Computed values

Formula & Space group & System & Functional & Volume [Å³ per atom] \\
\hline
PtHfSr2O6 & C2/m, no. 12 & at 20 gigapascals & HSE & 12 \\
In5Ta4Zn & P4/mmm, no. 123 & - & vdW-DF3-opt2 & 19 \\